Simulation summary

| crystal | space group | case | functional | remark | result |
|---|---|---|---|---|---|
| YBrClI | P-1, no. 2 | - | HSE06+D3(BJ) | doubtful | hole mass (harmonic mean over directions) 0.764 m_e |
| Pb7SnS6Se2 | C2/m | - | PBEsol | doubtful: the gap is so narrow that the bands may be crossed or inverted | calculated smallest direct gap 0.037 eV |
| lead cadmium zinc selenide (PbCd2ZnSe4) | P1, no. 1 | - | TM | - | mean electron mass 0.37 m_e |
| NbCrPt14 | P-1 | - | vdW-DF-C09 | - | density of states within about 0.4 eV of the Fermi level 1.062 states/eV per atom; spin polarisation near the Fermi level 16.39 %; largest spin moment on one atom 2.530 μB |
| GeSi2C2 | R3m, no. 160 | - | LDA | doubtful: it includes the strain energy of another functional's geometry | energy of formation 0.17 eV/atom |
| Li2PbF6 (lithium hexafluoroplumbate(IV)) | P-31m, no. 162 | - | PBEsol | doubtful | hole mass (harmonic mean over directions) 5.655 m_e |
| Fr4Mg2Se3O | Cm, no. 8 | - | PET-MAD-S 1.6 (machine-learned potential) | without LO-TO splitting | top optical phonon 530 cm-1 |
| intermetallic FeCo2NiPd | P-1, no. 2 | ordering with P-1 symmetry, 60% of pairs unlike | PET-OMat-S (machine-learned potential) | - | energy relative to the P-1 order with 80% unlike pairs 10.37 meV/atom |
| niobium aluminum nitride (Nb2AlN) | P63/mmc, no. 194 | - | PBEsol | without LO-TO splitting | top optical phonon 624 cm-1 |
| scandium silver chromium oxide (ScAgCr2O8) | I-4m2, no. 119 | - | MACE-MPA-0 (machine-learned potential) | without LO-TO splitting | top optical phonon 848 cm-1 |
| intermetallic RhNi6Au | P4/mmm, no. 123 | - | r2SCAN | doubtful: it includes the strain energy of another functional's geometry | energy of formation 0.05 eV/atom |
| barium strontium manganese oxide (Ba2SrMnO6) | Fm-3m, no. 225 | - | rMS-RPBEl | - | density of states within about 0.2 eV of the Fermi level 0.935 states/eV per atom; spin polarisation near the Fermi level 97.97 %; largest spin moment on one atom 2.071 μB |
| ordered Mg0.5Cd0.5Se | Amm2, no. 38 | (100) plane strained biaxially by +1% | HSE06 | - | calculated band gap 2.32 eV |
| ordered Sb2S1.5SeTe0.5 | P3m1, no. 156 | under uniaxial strain of +1.5% in the [1-100] direction | HSE06+D3 | - | mean transverse strain -0.417 % |
| Rb4BeAsP | R3m, no. 160 | at the lattice parameters of Cs4BeAsP | mTASK | - | calculated band gap 3.56 eV |
| Rb2CuRhF6 | Fm-3m | - | SCAN | doubtful | hole mass (harmonic mean over directions) 1.558 m_e |
| barium tungsten titanium oxide (Ba2WTiO6) | Fm-3m, no. 225 | - | RPA@r2SCAN | - | energy of formation -2.98 eV/atom |
| VNbFe4 | F-43m | on the lattice of VReFe4 | PBEsol | doubtful | net moment 0.31 μB/atom |
| cobalt iron bismuth oxide (CoFeBi2O8) | Cmmm, no. 65 | (100) plane strained biaxially by +0.75% | PBEsol | - | calculated band gap 0.00 eV |
| intermetallic RuNi3 | Pm-3m, no. 221 | at the lattice parameters of RuPd3 | r2SCAN | - | net moment 1.28 μB/atom |
| cesium copper selenide (CsCuSe) | P63/mmc, no. 194 | - | PBEsol | - | density 5.554 g/cm³; mean distance to the nearest neighbour 2.820 Å; lattice constant a 4.171 Å; lattice constant c 10.93 Å; mean distance from the Cs site to its 12 nearest neighbours 3.642 Å |
| Y8Te3 | C2/m | +2% biaxial strain in the (100) plane | BEEF-vdW | - | density of states within about 0.4 eV of the Fermi level 1.132 states/eV per atom |
| Sr6In2O | Fm-3m | - | vdW-DF | - | volume 34.8 Å³/atom |
| manganese cobalt indium nitride (Mn2CoInN) | P4/mmm, no. 123 | under biaxial strain of +2% in the (001) plane, other dimensions fixed | PBEsol+DMFT | - | largest lasting moment of a d shell in the paramagnet 2.534 μB; largest instantaneous moment of a d shell 2.982 μB |